DFT results

* Hf2Ni3CuAl2 (P3m1): HISS electronic density of states near the Fermi level (within about 0.4 eV) 0.297 states/eV per atom
* Au5Ag5Sn2 (C2/m, #12), Cd dopant on an Au site (next to 7 Ag, 3 Au and 2 Sn), 1 out of 15: LDA electronic density of states near the Fermi level (within about 0.4 eV) 0.287 states/eV per atom
* Mo2V2Se7Te (Cm, #8), Sc dopant on a vanadium site (next to 4 Se and 2 Te), 1 out of 4: r2SCAN+rVV10 electronic density of states near the Fermi level (within about 0.4 eV) 0.296 states/eV per atom, spin polarization near EF 40.17 %, net spin magnetic moment per cell 3.33 μB, largest local magnetic moment (spin contribution) 1.400 μB
* Mg15Sb (P-6m2, #187): r2SCAN+rVV10 electronic density of states near the Fermi level (within about 0.4 eV) 0.374 states/eV per atom
* gamma′-TaCo3, W dopant on a Ta site, 1 out of 8: PBEsol electronic density of states near the Fermi level (within about 0.4 eV) 1.027 states/eV per atom
* Sc2SbO2 (I4/mmm, #139), Bi dopant on a Sb site, 1 out of 5: r²SCAN electronic density of states near the Fermi level (within about 0.4 eV) 0.122 states/eV per atom
* Ta5Ni8 (R-3m): optB88-vdW electronic density of states near the Fermi level (within about 0.4 eV) 0.780 states/eV per atom
* Sr3Ca2Sb3 (P63/mcm), Ba substituting for Ca, 1 in 8: r2SCAN+SOC electronic density of states near the Fermi level (within about 0.4 eV) 0.284 states/eV per atom
* Ti4MoWP4 (P4/m): BLYP electronic density of states near the Fermi level (within about 0.4 eV) 0.662 states/eV per atom, excess enthalpy over a mechanical mixture of P4/mbm Ti2WP2 and P4/mbm Ti2MoP2 -0.795 meV/atom
* Sr3Mg2In9 (C2/m, #12): r2SCAN+SOC electronic density of states near the Fermi level (within about 0.4 eV) 0.367 states/eV per atom
* Hf3CrAl2C2 (P3m1, #156), neutral interstitial O, periodic cell with 32 atoms: r2SCAN+rVV10 electronic density of states near the Fermi level (within about 0.4 eV) 0.336 states/eV per atom, spin polarization near EF 11.70 %, net spin magnetic moment per cell 7.599 μB, largest local magnetic moment (spin contribution) 2.146 μB
* ZrVS4 (Pc, #7), Bi dopant on a S site (site 3 of 4), 1 out of 16: MGGAC electronic density of states near the Fermi level (within about 0.4 eV) 0.228 states/eV per atom, spin polarization near EF 67.42 %, net spin magnetic moment per cell 7.013 μB, largest local magnetic moment (spin contribution) 1.879 μB
* Ag4Al3 (R3, #146): rev-vdW-DF2 electronic density of states near the Fermi level (within about 0.4 eV) 0.307 states/eV per atom
* Li3LaNb4O12 (Im-3, #204), Zn dopant on a Li site, 1 out of 6: r²SCAN electronic density of states near the Fermi level (within about 0.4 eV) 0.239 states/eV per atom
* Ta2Re2W3 (Cm, #8): r2SCAN+SOC electronic density of states near the Fermi level (within about 0.4 eV) 0.441 states/eV per atom
* RuPd7 (Fm-3m, #225), Mn dopant on a Ru site, 1 out of 4: PBEsol+SOC electronic density of states near the Fermi level (within about 0.4 eV) 1.520 states/eV per atom, largest local magnetic moment (spin contribution) 3.800 μB, magnitude of the largest atomic orbital magnetic moment 0.024 μB
* Ni5Sn7 (I4mm, #107), Bi dopant on a Sn site (site 3 of 3), 1 out of 21: r²SCAN electronic density of states near the Fermi level (within about 0.4 eV) 0.433 states/eV per atom
* RhPtSi (F-43m), Zn substituting for Pt, 1 in 8: r²SCAN electronic density of states near the Fermi level (within about 0.4 eV) 0.258 states/eV per atom
* V12Al3Ge (Pmmm, #47), Ga dopant on an Al site (site 2 of 2), 1 out of 6: r2SCAN-L electronic density of states near the Fermi level (within about 0.4 eV) 1.352 states/eV per atom
* body-centered cubic silver: HSE06 electronic density of states near the Fermi level (within about 0.4 eV) 0.240 states/eV per atom
* Cs2MoCl4Br2 (I4/mmm, #139), Ba dopant on a Cs site, 1 out of 8: PBEsol electronic density of states near the Fermi level (within about 0.4 eV) 0.409 states/eV per atom, spin polarization near EF 99.88 %, net spin magnetic moment per cell 9 μB, largest local magnetic moment (spin contribution) 1.595 μB
* Y2TiPd9 (P4/mmm, #123), neutral Pd vacancy (site 4 of 4), periodic cell with 24 atoms: PBEsol electronic density of states near the Fermi level (within about 0.4 eV) 0.412 states/eV per atom
* VNbCSn (P-3m1, #164): PBEsol electronic density of states near the Fermi level (within about 0.4 eV) 0.629 states/eV per atom
* Mo3B2 (P4/mbm, #127), Si dopant on a Mo site (6-fold site), 1 out of 18: r²SCAN electronic density of states near the Fermi level (within about 0.4 eV) 0.470 states/eV per atom
* Ba2CuO2F2 (I4/mmm, #139), neutral Ba on the Cu site, periodic cell with 35 atoms: HSE03 electronic density of states near the Fermi level (within about 0.4 eV) 0.067 states/eV per atom
* Pd5HgP (P4/mmm, #123), Au dopant on a Hg site, 1 out of 4: r²SCAN electronic density of states near the Fermi level (within about 0.4 eV) 0.418 states/eV per atom
* SrCu2O3 (Cmmm, #65), Au dopant on a Cu site, 1 out of 12: r2SCAN+SOC electronic density of states near the Fermi level (within about 0.4 eV) 0.292 states/eV per atom
* Ca2AgGa6Sn (P-4m2), neutral Sn-on-Ga antisite (site 3 of 4), 30-atom cell: PBEsol electronic density of states near the Fermi level (within about 0.4 eV) 0.280 states/eV per atom
* CaYPt4Sn2 (P-6m2, #187), neutral Sn vacancy, periodic cell with 32 atoms: r²SCAN electronic density of states near the Fermi level (within about 0.4 eV) 0.454 states/eV per atom
* Ta2W3Si10 (C2/m, #12): LDA electronic density of states near the Fermi level (within about 0.4 eV) 0.234 states/eV per atom
* V3MnGa2C2 (P3m1, #156), neutral C vacancy (next to 6 V), periodic cell with 32 atoms: r²SCAN electronic density of states near the Fermi level (within about 0.4 eV) 0.533 states/eV per atom, spin polarization near EF -10.21 %, largest local magnetic moment (spin contribution) 2.758 μB
* Zr2AgIn (P4/mmm, #123), neutral Zr vacancy, periodic cell with 32 atoms: mBEEF electronic density of states near the Fermi level (within about 0.4 eV) 0.789 states/eV per atom